Within r2SCAN ΔSCF on r2SCAN+rVV10 geometries, an N atom (bonded to 2 H and N) of intact adsorbed N2H4 on β-Si3N4 (0001) surface without adsorbates (surface concentration Γ = 0.67 nm⁻²) (remark: its lab check passed, but had no case like this; the surface is metastable, as it has a lower form) is found to have a core-level N 1s binding energy (from the vacuum level of the adsorbate-free surface, calibrated to one measured line) of 406.35 eV, a core-level N 1s binding-energy shift (relative to the substrate's own line) of 3.72 eV, an initial-state part of the N 1s shift (relative to the substrate's own line) of 2.21 eV and a final-state (screening) part of the N 1s shift (relative to the substrate's own line) of 1.51 eV.

Within r2SCAN+rVV10//rev-vdW-DF2, the reaction Mo(PhEt)2* → Mo(cyclo[C(CHCH3)CHCHCHCHCH])(PhEt)* + H* on Mo(110) precovered with 9.1 CO per nm² (1.75 nm² cell, PhEt: ethylbenzene) (remark: the same calculation in rev-vdW-DF2 missed its lab check on clean surfaces' barriers; it binds differently on the clean surface) is found to have an energy of the transition state less that on the clean surface, both relative to the gas of 0.34 eV.

gaseous Co(C9H15O2)3 (C9H15O2 has SMILES CCCCC(C(C)=O)=C(C)[O-]) (from the P-1 structure with 2 formula units per primitive unit cell) was studied in rev-vdW-DF2, where its lowest harmonic wavenumber equals 8 cm-1.

A silicon-on-carbon antisite paired with a carbon-site vacancy in 4H-SiC (4H polytype, charge +1, C1 symmetry, local vibrational mode: the highest of 2, in a phonon gap) was studied in r2SCAN meta-GGA (remark: its lab check passed, but had no case like this), where its isotope shift of the harmonic wavenumber (³⁰Si in place of ²⁸Si at the defect's Si) equals -9.6 cm-1.

Si3H8* → SiH3SiH2SiH2* + H* on Ru/Si-terminated RuSi(110) (CsCl-type) with 7.2 Cl per nm² already adsorbed (in-plane cell area 0.97 nm²) was studied in RPBE//rev-vdW-DF2 (remark: the surface itself rearranges; the layer rearranges into a higher form than its reference, and a lower one may exist; it may split as it lands; the barrier may be too high, as the path starts above the reactants' lowest state; the saddle has no imaginary mode on a rigid slab; the saddle is mainly another motion than the bond's breaking; the top lies below the separated reactants or products), where its activation barrier from the adsorbed reactant equals 1.30 eV.

Within DFT (PBEsol), the band of the O-H stretch of hydrogen-bonded OH bonded to Si (one mode per cell) at the reacting site after the step O-HfCl3* + MeNH2 → O-HfCl2(NHMe)* + HCl (earlier: HfCl4 binds at O-H and loses Cl as HCl) on α-cristobalite SiO2(101) slab bearing 4.9 single silanols (≡Si-OH) per square nanometer of surface (in-plane cell area of 1.6 nm²) (remark: such values missed their lab check in r2SCAN+rVV10; another conformer than in r2SCAN+rVV10; the product may have lower forms) is found to have a harmonic wavenumber of 2745 cm-1.

Within ωB97M-V//r2SCAN+rVV10, the reaction O-Si(OEt)3* + H2O → O-Si(OH)(OEt)2* + EtOH (co-reactant's ligand exchange; following O-H* + Si(OEt)4 → O-Si(OEt)3* + EtOH; the grafted Si is bonded to two O of the surface) on hydroxylated monoclinic-phase HfO2 (-111), OH site density 2.3 per nm² terminal plus 2.3 per nm² bridging (A = 1.31 nm² per surface cell) (remark: r2SCAN+rVV10 missed its lab check on barriers; a higher saddle may lie on the way; other bonds change too; the barrier may be largely the molecule's release from another site) is found to have a reverse barrier (from the adsorbed products) of 0.66 eV.

One N2 molecule in vitreous GeS2 (at the minimum-energy site of one simulation cell, centre 3.79 Å from the closest atom of the guest-free glass, closest contact N···S = 3.41 Å) was studied in PBE0-D3(BJ) on r2SCAN+rVV10 geometries (remark: not checked against measurements; a learned potential made the glass), where its solution energy (from the free gas, negative if bound) equals -0.27 eV.

Within RPA@PBEsol//r2SCAN+rVV10, the reaction HF(g) → HF(surface, split or whole) on restructured clean m-ZrO2(001) after adsorption of 11.2 HF molecules per nm² (surface area of 1.07 nm² per cell) (remark: not checked against measurements; a rebuilt layer, which a real surface needn't reach) is found to have a mean reaction energy (from zero up to this coverage) of -1.54 eV.

sp²-bonded amorphous BN with a single Sc interstitial (midgap Fermi level) was studied in r2SCAN+rVV10 on r2SCAN geometries (remark: not checked against measurements; the glass is a bond-switching model; the guest binds to a flaw of the glass in some cells; an electronic state is unsure), where its most stable charge state equals 1 e.

Within CCSD(T)//ωB97X-D3(BJ), SbH2(NiPr2) → SbH2 + NiPr2 (gas phase) (remark: not checked against measurements) is found to have a bond dissociation energy at 0 K of 1.99 eV.

The etch step SOCl2(g) → Cl (on 1 Ga) + SOCl (on 1 As) (SOCl2 breaking its S-Cl bond) on bare (110)-oriented GaAs substrate (simulation cell of 1.35 nm²) was studied in rev-vdW-DF2//r2SCAN+rVV10 (remark: not checked against measurements), where its adsorption energy before reaction (negative if bound) equals -0.54 eV and its reaction energy (from the separated reactants to the product) equals -1.59 eV.

the ligand-exchange pathway from GeCl4 + In(CH3)3 to GeCl3CH3 + In(CH3)2Cl in the gas phase was studied in PBE0-D3(BJ)//ωB97X-D3(BJ) (remark: not checked against measurements), where its activation enthalpy at 298 K (from separated reactants, singlet path) equals 60.2 kJ/mol.

An N atom (in C2H6N; bonded to 2 C, and to Ge of the surface) of the adsorbed product of the step SiH(NMe2)3 → SiH(NMe2)2* + NMe2* on p(2×2) asymmetric-dimer reconstruction of clean Ge(100) (surface concentration Γ = 0.78 nm⁻²) was studied in HSE06 ΔSCF on r2SCAN+rVV10 geometries (remark: its lab check passed, but had no case like this; the product may have lower forms), where its core-level N 1s binding energy (from the vacuum level of the adsorbate-free surface, calibrated to one measured line) equals 402.44 eV.

Within ωB97M-V/C-PCM//B3LYP-D4, the Si-C bond scission of SiF3-C6H5 by water in aqueous solution (cluster model of an as-made or plasma-exposed low-k film) (extra explicit H2O: 3, medium: pure water, mechanism: associative) (remark: this method missed its lab check) is found to have a Gibbs energy barrier at 25 °C (largest rise from the reactants or any minimum reached first) of 128.1 kJ/mol and a log10 of the Eyring rate per bond in s⁻¹ (25 °C, in pure water) of -9.7.

The reaction Si-C + CH3OH → Si-OCH3 + H-C of one molecule with one Si-C bond in organosilicate glass (SiCOH) with 25% of its bridges as Si-CH2-Si (Si32C16O48H32 model) (a single typical 1.88 Å bond between the attacked Si (bound to 2 O, 2 C) and the leaving C (bound to 2 H, 2 Si, angles to the bond 107°, 108°, 118°)) was studied in r2SCAN on r2SCAN+rVV10 geometries (remark: not checked against measurements; the glass is a bond-switching model), where its energy of the molecule beside the bond before it reacts (relative to the free gas and the empty glass) equals -0.29 eV.

Within LAK with a full core hole on r2SCAN geometries, an O atom (neighbours Ga at 1.88 Å (which has 5 O), Ga at 1.97 Å (5 O), In at 2.14 Å (6 O), In at 2.26 Å (6 O)) in amorphous 2:3:1 indium-gallium-zinc oxide (pristine structure from quench run 3, 1 eV line broadening, absolute energy scale set by the measured peak of ZnO) (remark: such values missed their lab check; a learned potential made the glass) is found to have an onset of the O K-edge absorption (where the cross-section reaches 0.25 Mb) of 532.53 eV, a centroid of the O K-edge absorption (over 528 to 548 eV) of 539.21 eV, a peak energy of the O K-edge absorption (1st of 3 peaks) of 534.1 eV, a peak energy of the O K-edge absorption (2nd of 3 peaks) of 537.5 eV and a peak energy of the O K-edge absorption (3rd of 3 peaks) of 542.0 eV.

Within optB88-vdW//rev-vdW-DF2, HCOOH* → HCOO* + H* on Ru(10-15) already carrying 8.9 × 10¹⁴ CO/cm² (in-plane cell area 1.35 nm²) (remark: the same calculation in rev-vdW-DF2 missed its lab check on clean surfaces' barriers; the search may have missed a lower arrangement of the layer) is found to have a reverse activation barrier from the separately adsorbed products of 1.04 eV and an energy of the transition state less that on the clean surface, both relative to the gas of 0.46 eV.

Within r2SCAN meta-GGA, a free-standing 0.67 nm thick (010) film of NiSi [Pnma] (4 atomic layers, with 3.5 Cl atoms/nm² adsorbed in an ordered layer on the top face) (remark: this method missed its lab check on elements' work functions) is found to have a work function (mean of the top and bottom faces) of 5.00 eV.

Within HSE06 on r2SCAN geometries, a Zn atom (bonded to 4 O; 2.88 Å from the defect) at an O vacancy holding two H (charge +2; as one H on metal and a hydroxyl; the missing O was bonded to 1 In and 3 Zn; nearest metals Zn at 1.9 Å, Zn at 2.0 Å, In at 2.2 Å, Zn at 2.2 Å and Zn at 2.8 Å) in amorphous InZnO_x (In/Zn = 1/2) (remark: such values missed their lab check; a learned potential made the glass) is found to have a quadrupole coupling C_Q of ⁶⁷Zn of 35.7 MHz.

Within r2SCAN meta-GGA, an interstitial Ta atom in amorphous hydrogenated silicon carbonitride, a-SiCN:H, containing 39 at.% H (q = +1 e, Fermi level in mid-gap, arithmetic mean over the global-minimum sites of the cells) (remark: not checked against measurements; the glass is a bond-switching model) is found to have a solution energy (against bulk Ta) of 2.16 eV and a solution energy (against a free Ta atom) of -5.76 eV.

An O atom (neighbours Ga at 1.83 Å (which has 4 O), Ga at 1.86 Å (4 O), Zn at 2.02 Å (4 O)) in amorphous 1:2:1 indium-gallium-zinc oxide (pristine structure from quench run 6, 1 eV line broadening, absolute energy scale set by the measured peak of ZnO) was studied in r2SCAN with a full core hole (remark: such values missed their lab check; a learned potential made the glass), where its onset of the O K-edge absorption (where the cross-section reaches 0.25 Mb) equals 532.51 eV, its centroid of the O K-edge absorption (over 528 to 548 eV) equals 538.72 eV, its peak energy of the O K-edge absorption (1st of 2 peaks) equals 534.7 eV and its peak energy of the O K-edge absorption (2nd of 2 peaks) equals 537.1 eV.

Within RPBE + harmonic transition-state theory on rescaled r2SCAN geometries and vibrations, hydrogen diffusing interstitially in Ta [P4_2/mnm] (tunneling neglected, fastest direction, almost isotropic, at 1 bar H2, assuming a dilute solution and no compound formation) (remark: the same calculation in r2SCAN missed its lab check on activation energies) is found to have a log10 of the permeability in atoms/(m s) (800 °C) of 18.4.

H interstitial in amorphous In-Hf-O (In:Hf = 5:1) was studied in r2SCAN meta-GGA (remark: a learned potential made the glass; probably too shallow; leaves out levels buried in the valence band), where its standard deviation over sites of the filled Kohn-Sham level of H (charge -1) equals 0.16 eV.

Within r2SCAN meta-GGA, a platinum interstitial in W2C [P-31m] is found to have a Bader charge of Pt of -0.56 e, a magnetic moment of Pt of 0 μB, a relaxation volume of 15.8 Å³, a shortest Pt-C distance of 2.16 Å and a shortest Pt-W distance of 2.53 Å.

Au on Si's site next to Ga on Si's site in diamond cubic Si [Fd-3m] (charge -1, spin 1/2, about Cs symmetry, nucleus: Ga with 3 Si at 2.39 Å and 1 Au at 2.65 Å, part of the defect, 3.89 Å from the atom with the most spin) was studied in PBEsol on HSE06 geometries (remark: the isotropic part lacks core polarization), where its isotropic ⁶⁹Ga hyperfine coupling a equals -14.5 MHz and its axial ⁶⁹Ga hyperfine coupling b (A∥ = a + 2b) equals -3.09 MHz.

Within PBEsol on rescaled r2SCAN geometries, a freestanding 1.24 nm thick membrane with (10-10) surface orientation, made of Ta2N [P-3m1] (14-layer slab, Ta-terminated on both sides, outermost Ta–Ta interlayer spacing 0.89 Å before relaxation) (remark: functionals differ widely on its moments) is found to have a largest atomic magnetic moment of 0.00 μB.

the second transition state in the aqueous cleavage of the Si-O bond of Si(OSiH3)3-OH (a cluster model of SiO2) by water (helped by acetic acid) (3 further explicit waters, etchant at 1 mol/L, associative path; at this point: Si-O breaks and 2 H transfers) was studied in B3LYP-D4/C-PCM, where its Si-O distance (bond to the leaving group) equals 1.848 Å and its magnitude of the imaginary frequency equals 626 cm-1.

an Pd self-adatom at a close-packed step on Pd(100) was studied in DFT (PBEsol), where its energy at the step's foot relative to the terrace equals -0.347 eV.

Within r2SCAN meta-GGA, an O atom (bonded to 2 In and 1 Zn; 3.61 Å from the defect) at interstitial H (charge +1; as a hydroxyl; nearest metals In at 2.4 Å, Zn at 2.4 Å, In at 2.7 Å, Zn at 2.7 Å and In at 2.7 Å) in amorphous In-Zn oxide (In:Zn = 1:1) (remark: not checked against measurements; a learned potential made the glass; without the cell's charged background, about 0.2 eV higher per unit of positive charge; with the core hole its sign may differ) is found to have an initial-state O 1s binding-energy shift (relative to its element's mean in the defect-free film) of 0.05 eV and an initial-state O 1s binding-energy shift (relative to the same atom without the defect) of 0.10 eV.

A Zn atom (bonded to 4 O; 2.83 Å from the defect) at an O vacancy holding one H (charge +1; as H on metal; the missing O was bonded to 2 In and 1 Zn; nearest metals In at 2.1 Å, Zn at 2.5 Å, Zn at 2.6 Å, In at 2.7 Å and Zn at 3.2 Å) in amorphous 2:1:2 indium-gallium-zinc oxide was studied in r2SCAN meta-GGA (remark: not checked against measurements; a learned potential made the glass; without the cell's charged background, about 0.2 eV higher per unit of positive charge; with the core hole its sign may differ), where its initial-state Zn 1s binding-energy shift (relative to its element's mean in the defect-free film) equals 0.23 eV and its initial-state Zn 1s binding-energy shift (relative to the same atom without the defect) equals 0.07 eV.

Within r2SCAN meta-GGA, an O atom (bonded to 2 In and 1 Ga; 3.15 Å from the defect) at an O vacancy (charge +2; the missing O was bonded to 1 In and 2 Ga; nearest metals Ga at 2.0 Å, In at 2.6 Å, Zn at 2.8 Å, Ga at 2.8 Å and Ga at 3.2 Å) in a-InGaZnO4 (low density, 5.24 g/cc) (remark: not checked against measurements; a learned potential made the glass; includes a lasting rearrangement of the glass; without the cell's charged background, about 0.2 eV higher per unit of positive charge; with the core hole its sign may differ) is found to have an initial-state O 1s binding-energy shift (relative to its element's mean in the defect-free film) of -0.33 eV and an initial-state O 1s binding-energy shift (relative to the same atom without the defect) of -0.01 eV.